LDA run on SnS2, sheet, two layers, parallel, S over Sn finished: calculated direct gap E_g,dir = 1.487 eV
vdW-DF run on MoSeTe, 2D slab, two monolayers stacked with a 180° twist, tellurium above selenium finished: calculated direct gap E_g,dir = 0.372 eV